formula  symmetry  theory  result
RhCu5Au6  Immm  DFT (r2SCAN)  rhodium 4d occupation number per atom 8.6; occupied Rh 4d band center relative to the Fermi level -1.66 eV; copper 3d occupation number per atom 9.8; occupied Cu 3d band center relative to the Fermi level -2.45 eV; gold 5d occupation number per atom 9.7; occupied Au 5d band center relative to the Fermi level -4.71 eV
BaSn5  Immm  DFT (r2SCAN)  interband contribution to ε$_2$ at 0.5 eV 102; interband contribution to ε$_2$ at 0.75 eV 55; interband contribution to ε$_2$ at 1 eV 41; interband contribution to ε$_2$ at 1.25 eV 36; interband contribution to ε$_2$ at 1.5 eV 30; interband contribution to ε$_2$ at 2 eV 20
lanthanum platinum germanide LaPtGe$_3$  P2/m  DFT (r2SCAN)  average La Bader charge 1.56 e; average Pt Bader charge -1.21 e; average Ge Bader charge -0.12 e
Ni(ClO4)2  R-3  r2SCAN+rVV10 shifted to the HSE06 gap  optical absorption edge at 1 μm⁻¹ (direct transitions only) 5.66 eV; calculated absorption onset relative to the band gap 0.15 eV; optical absorption edge at 10 μm⁻¹ (direct transitions only) 5.95 eV; direct contribution to the absorption coefficient at 589 nm 0.00 per μm; photovoltaic efficiency limit of a 0.5 μm film from direct optical transitions 0.0 %
trigonal CaInMoF6  P-31c  r2SCAN+U shifted to the HSE06 gap  n$_{⊥c}$ (λ = 589 nm) 1.68; refractive index along the c axis at 589 nm 1.66
rubidium osmium fluoride Rb$_6$OsF$_{12}$  R$\bar{3}$  DFT (r2SCAN)  total magnetic moment per atom 0.2 μB/atom
ScCu5In7  Imm2  DFT (r2SCAN)  formation energy from the elements -0.1 eV/atom
manganotantalite (MnTa$_2$O$_6$)  -  r2SCAN+U  elastic stiffness constant C$_{11}$ 225 GPa; elastic stiffness constant C$_{12}$ 115 GPa; elastic stiffness constant C$_{13}$ 126 GPa; elastic stiffness constant C$_{22}$ 212 GPa; elastic stiffness constant C$_{23}$ 96.4 GPa; elastic stiffness constant C$_{33}$ 277 GPa
TiTa2O6  C2/m  hybrid DFT (HSE06)  calculated E$_g$ (direct) 0.76 eV; calculated SOC-corrected band gap 0.69 eV
Y5ZrAg4  P4/mmm  DFT (r2SCAN)  formation energy from the elements -0.2 eV/atom
Ruddlesden–Popper Sr$_4$Cr$_3$O$_{10}$  -  r2SCAN+U  elastic stiffness constant C$_{11}$ 211 GPa; elastic stiffness constant C$_{12}$ 155 GPa; elastic stiffness constant C$_{13}$ 103 GPa; elastic stiffness constant C$_{33}$ 281 GPa; elastic stiffness constant C$_{44}$ 88.0 GPa; elastic stiffness constant C$_{66}$ 112 GPa
Li(O$_2$)$_4$  R$\bar{3}$m  hybrid DFT (HSE06)  calculated electronic band gap 0.0 eV
MgRhAs  P-62m  DFT (r2SCAN)  interband contribution to ε$_2$ at 0.5 eV 14; interband contribution to ε$_2$ at 0.75 eV 11; interband contribution to ε$_2$ at 1 eV 16; interband contribution to ε$_2$ at 1.25 eV 19; interband contribution to ε$_2$ at 1.5 eV 17; interband contribution to ε$_2$ at 2 eV 13
hafnium rhodium silicide HfRhSi$_2$  Pnma  DFT (r2SCAN)  distance between the nearest rhodium and silicon atoms 2.39 Å; distance between nearest silicon atoms 2.43 Å; distance between the nearest hafnium and silicon atoms 2.74 Å
InSnBr3  R-3  r2SCAN+rVV10 shifted to the HSE06 gap  static refractive index n(0) 2.29; electronic dielectric constant 5.25; index of refraction n for 589 nm light 2.46; birefringence Δn at long wavelengths 0.048; refractive-index anisotropy at 589 nm 0.105; V$_d$ 9.0
Cu$_{10}$Mn$_2$Sb$_4$S$_{13}$  I$\bar{4}$2m  DFT (r2SCAN)  electron effective mass m* 0.91 m0